MACE-MPA-0 (machine-learned potential) run on ordered Sn0.25Si0.25Ge0.5O2 (C2) finished: formation energy = -2.0 eV/atom
PW91 run on AlScO3 (R32) finished: formation energy = -3.4 eV/atom